Relaxed structures from a DFT study of Al(CH3)3 adsorbed on Al-terminated γ-TiAl(110) precovered with 8.8 CH3 per nm²

They can include metastable forms and reference structures, such as a clean host or a free molecule. Learned potentials proposed many of the starting structures, and made any amorphous part.

A slab (Al48C12H36Ti36), relaxed in rev-vdW-DF2 with the first 48 atoms held:
132
Lattice="12.1905 0 0 -4.0635 11.2331 0 0 0 27.5" pbc="T T F"
Al 0 1.404 6
Al 4.064 1.404 6
Al 8.127 1.404 6
Al 0 4.212 6
Al 4.064 4.212 6
Al 8.127 4.212 6
Al 0 7.021 6
Al 4.064 7.021 6
Al 8.127 7.021 6
Al 0 9.829 6
Al 4.064 9.829 6
Al 8.127 9.829 6
Ti 2.032 0 7.404
Ti 6.095 0 7.404
Ti 10.159 0 7.404
Ti 2.032 2.808 7.404
Ti 6.095 2.808 7.404
Ti 10.159 2.808 7.404
Ti -2.032 5.617 7.404
Ti 2.032 5.617 7.404
Ti 6.095 5.617 7.404
Ti -2.032 8.425 7.404
Ti 2.032 8.425 7.404
Ti 6.095 8.425 7.404
Al 0 1.404 8.808
Al 4.064 1.404 8.808
Al 8.127 1.404 8.808
Al 0 4.212 8.808
Al 4.064 4.212 8.808
Al 8.127 4.212 8.808
Al 0 7.021 8.808
Al 4.064 7.021 8.808
Al 8.127 7.021 8.808
Al 0 9.829 8.808
Al 4.064 9.829 8.808
Al 8.127 9.829 8.808
Ti 2.032 0 10.212
Ti 6.095 0 10.212
Ti 10.159 0 10.212
Ti 2.032 2.808 10.212
Ti 6.095 2.808 10.212
Ti 10.159 2.808 10.212
Ti -2.032 5.617 10.212
Ti 2.032 5.617 10.212
Ti 6.095 5.617 10.212
Ti -2.032 8.425 10.212
Ti 2.032 8.425 10.212
Ti 6.095 8.425 10.212
Al -0.006 1.374 11.596
Al 0.026 4.216 11.596
Al 4.052 4.182 11.568
Al 4.057 6.991 11.596
Al 4.089 9.834 11.596
Al 8.116 9.798 11.568
Al 4.056 1.367 11.656
Al 8.138 1.466 11.65
Al 8.133 4.228 11.686
Al 8.12 6.983 11.657
Al 0.011 7.081 11.65
Al 0.006 9.844 11.687
Ti 10.152 0.007 12.933
Ti 2.027 5.622 12.932
Ti 6.193 0.043 13.001
Ti 1.982 2.704 12.965
Ti 6.032 2.825 13.018
Ti 10.266 2.856 12.999
Ti 5.999 5.563 13.037
Ti -1.933 5.657 13.001
Ti 6.045 8.322 12.966
Ti -2.095 8.439 13.019
Ti 2.138 8.472 12.998
Ti -2.127 11.178 13.037
Al 3.861 4.16 14.233
Al 7.923 9.777 14.234
Al 4.078 1.351 14.544
Al 8.135 6.97 14.545
Al -0.21 1.354 14.631
Al 8.379 1.486 14.559
Al 0.134 4.199 14.575
Al 3.847 6.97 14.633
Al 0.254 7.102 14.558
Al 4.189 9.816 14.571
H 6.525 3.283 14.949
C 5.834 4.186 14.934
C -2.294 9.802 14.935
H 6.486 5.136 14.95
H -1.605 8.898 14.951
H -1.641 10.751 14.952
Al 9.414 4.221 15.142
Al 1.276 9.844 15.137
H 5.482 4.184 15.984
H -2.646 9.801 15.985
C 7.79 1.509 16.49
C 3.88 1.72 16.527
C 0.645 4.104 16.523
C -0.338 7.12 16.487
C 7.946 7.327 16.532
C 4.705 9.723 16.517
C -0.142 0.927 16.597
C 3.92 6.545 16.599
H 7.133 0.651 16.677
H 3.354 2.672 16.711
H 1.238 3.194 16.684
H -0.99 6.259 16.673
H 7.416 8.276 16.719
H 5.299 8.814 16.678
H 7.245 2.417 16.778
H 1.28 4.967 16.769
H 3.502 5.546 16.814
H -0.888 8.026 16.774
H 5.339 10.587 16.761
H 7.559 11.165 16.812
H 3.295 0.936 17.031
H 0.883 0.951 17.001
H 4.864 1.773 17.019
H 7.366 6.539 17.037
H 4.944 6.579 17.004
H 8.931 7.383 17.02
C 9.15 4.317 17.1
C 1.013 9.937 17.097
H 8.664 1.415 17.153
H 11.45 1.658 17.165
H -0.201 4.088 17.226
H 0.536 7.031 17.151
H 3.316 7.272 17.166
H 3.859 9.706 17.221
H 8.093 4.346 17.4
H -0.044 9.965 17.4
H 9.635 5.213 17.513
H 1.498 10.833 17.51
H 9.605 3.431 17.568
H 1.47 9.051 17.565
